With DFT-r2SCAN, we obtain for a Ga atom (bonded to 4 O; 3.73 Å from the defect) at interstitial H (charge +1; as a hydroxyl; nearest metals In at 2.6 Å, In at 2.7 Å, Ga at 3.0 Å, Ga at 3.0 Å and Zn at 3.4 Å) in non-crystalline InGaZnO₄ (remark: such values missed their lab check; a learned potential made the glass) a quadrupole coupling C_Q of ⁷¹Ga of 20.2 MHz and a field-gradient asymmetry η of 0.25.